First-principles data

Calculations on KSrPuCl6 (space group P-31c) with r2SCAN+U yield a size of the spin moment per plutonium atom with spin-orbit interaction included of 4.56 Bohr magnetons and a net spin magnetisation including spin-orbit coupling of 4.86 μB per formula unit. Calculations on PuCdBaO5 (space group No. 15) with r2SCAN+U yield a size of the spin moment per plutonium atom with spin-orbit interaction included of 1.87 Bohr magnetons.